Q: What does transition-state theory on rev-vdW-DF2 with r2SCAN+rVV10's prefactor give for a lone In adatom on W-terminated WC(0001) with nothing else adsorbed (remark: the same calculation in r2SCAN+rVV10 missed its lab check on barriers; only a scale, as the barrier is under 3 kT)?
A: The single-path hopping rate in the most favourable direction at 25 °C is 2.8e+11 s⁻¹, the single-path hopping rate in the most favourable direction at 100 °C is 4.2e+11 s⁻¹, the single-path hopping rate in the most favourable direction at 250 °C is 6.6e+11 s⁻¹ and the single-path hopping rate in the most favourable direction at 400 °C is 8.5e+11 s⁻¹.

Q: What does dielectric-dependent r2SCAN hybrid on r2SCAN geometries give for O on C's site at the Si core of the basal 90° Shockley partial in SiC (space group P63mc) (4H polytype, Burgers vector 1/3⟨1-100⟩, line along ⟨11-20⟩, glide plane (0001), core structure: glide set, with the single-period reconstruction, one defect per 12.3 Å of line) (remark: the same calculation in r2SCAN missed its lab check in Si; the clean core has a lower form, which was corrected for)?
A: The defect–dislocation interaction energy at EF = Eg/2 above the VBM, attraction counted as positive, charge +1 at the core and +2 in bulk is 1.17 eV.

Q: What does HSE06 on r2SCAN geometries give for an O vacancy with one H 3.5 Å away (charge 0; as H on metal; the missing O was bonded to 2 In, 1 Ga and 1 Zn; the metals nearest to the vacant site are Zn at 1.9 Å, In at 1.9 Å, Zn at 2.7 Å, In at 2.7 Å and In at 3.5 Å) in amorphous phase of In-Ga-Zn-O with 4:1:1 cation stoichiometry (remark: not checked against measurements; a learned potential made the glass; it may ionize in a larger cell; this form is never the stable one in HSE06)?
A: The standard deviation of the full EPR spectrum due to In, Ga and H hyperfine splittings is 177.9 mT, the residual In, Ga and H hyperfine-induced ESR width without the dominant nucleus (SD of the full spectrum about its centre) is 11.5 mT and the normalized participation ratio of the spin density (~170-atom cell) is 0.049.

Q: What does transition-state theory on HSE06-D3(BJ)//r2SCAN+rVV10 give for the reaction O-SiH2I* + H2O → O-SiH2(OH)* + HI (co-reactant's ligand exchange; following O-H* + SiH2I2 → O-SiH2I* + HI; the grafted Si is bonded to one O of the surface) on alpha-cristobalite SiO2 (101) surface, single silanol coverage 4.9 /nm² (lateral cell area of 1.63 nm²) (remark: r2SCAN+rVV10 missed its lab check on barriers)?
A: The log10 k_ads→TS (k in s⁻¹) at 300 °C is 6.6 and the log10 k_ads→TS (k in s⁻¹) at 400 °C is 7.4.

Q: What does HISS give for the N-decorated V_O near the interface between amorphous SiO2 and monolayer MoS2 (distance from interface 1 into the amorphous SiO2: 1.8 Å) (remark: one site in one model; not checked against measurements)?
A: The ΔE of passivation with a N2 molecular reference at EF = E_midgap(1L MoS2), negative = exothermic is -0.63 eV and the passivation reaction energy (negative if exothermic) from NH3, releasing 3/2 H2 (Fermi level at mid-gap of monolayer MoS2) is 0.60 eV.

Task: estimate the r2SCAN on HSE06 geometries result for a platinum dopant on a gallium site in wurtzite GaN (charge +2, spin 1/2, about Cs symmetry, nucleus: Ga with 4 N at 1.92 to 1.97 Å, 3.29 Å from the atom with the most spin, mean of 2 alike).
Answer: CQ(⁶⁹Ga) 18.6 MHz and spin-up minus spin-down electron count in the atom's Voronoi cell 0.009 electrons

Q: What does rev-vdW-DF2 give for the band of the bend of SiH bonded to three Si (8 modes per cell) beside the reacting site before the step GeCl4(g) → GeCl3* + Cl* (at two bonded surface atoms (bare Si and bare Si)) on otherwise H-covered Si(110) (1.3 nm² cell)?
A: The harmonic band position averaged over modes with intensities as weights is 603 cm^-1.

Q: What does r2SCAN molecular dynamics give for the recoil ejection of HfCl from the surface of a-HfO2 with 6.7 OH per nm², modified by swapping OH for Cl at 3.3 per nm² (one trajectory at a recoil energy of 14.33 eV, collective outward-normal kick to HfCl including bridging ligands, 5 Hf-O, 1 Hf-Cl and 1 Cl-Hf surface bonds, Hf 3.39 Å below the highest atom, 1.19 nm² cell, 0 K, departing species defined as the kicked atoms and any ligands hanging on them, excluding any that split off) (remark: may be off, as the trajectory didn't conserve energy well; a learned potential made the glass)?
A: The normal kinetic energy of the departing fragment at 178.3 fs is 1.31 eV, the normal kinetic energy of the departing fragment at 232.09 fs is 0.47 eV, the normal kinetic energy of the departing fragment at 352.27 fs is 0.19 eV, the normal kinetic energy of the departing fragment at 460.23 fs is 0.29 eV and the normal kinetic energy of the departing fragment at 549.28 fs is 0.54 eV.

Q: What does r2SCAN on HSE06 geometries give for a pair made of the oxygen self-interstitial and a tantalum dopant on a zirconium site in baddeleyite (ZrO2) (charge state 0, total spin 1/2, approximate point group C1) (remark: this charge is never the stable one)?
A: The N↑ − N↓ summed over all O atoms is 1.04 electrons, the N↑ − N↓ summed over all Ta atoms is 0.00 electrons and the N↑ − N↓ summed over all Zr atoms is -0.04 electrons.

Q: What does RPBE on r2SCAN geometries give for Ga(i) diffusion in zirconium nitride ZrN (space group Fm-3m) (remark: not checked against measurements)?
A: The 3D migration barrier is 2.79 eV, the transition-state solution energy of Ga, highest saddle, vs. elemental bulk Ga is 10.70 eV, the energy cost of the true interstitial over the most stable form, where it replaces a host atom on its site is 2.06 eV and the diffusion barrier between interstitial sites, excluding paths that rest on a host atom's site is 0.74 eV.

Q: What does harmonic transition-state theory on optB88-vdW//rev-vdW-DF2 give for the reaction Mo((CH3)3CN)2(N(CH3)2)2* → Mo(CH3C(CH2)(CH3)N)((CH3)3CN)(N(CH3)2)2* + H* on Mo(321) precovered with 16.2 B per nm² (1.67 nm² cell) (remark: the same calculation in rev-vdW-DF2 missed its lab check on clean surfaces' barriers; the barrier may be far too high, as the path may not begin at the reactant's lowest pose; may be too fast, as any rise to the separated fragments isn't counted)?
A: The log10 of the reactive sticking coefficient at 300 °C is 0.0.

Task: estimate the r2SCAN+rVV10 result for the reaction PH3(g) + CH3* → PH2* + CH4(g) (exchange with a surface group; the molecule's H atom bonds to the surface group's C atom, and the rest of the molecule stays on the surface) at a surface Al atom on otherwise adsorbate-free AlSb(110) surface (with an H-terminated Sb neighbour, 1.61 nm² supercell).
Answer: TS distance between the H and C atoms that become bonded 1.38 Å, transition-state interatomic distance of the P–H bond broken in the reaction 1.82 Å, transition-state interatomic distance of the Al–C bond broken in the reaction 2.13 Å and lower bound on ν‡ (imaginary mode, absolute value) 1147 cm^-1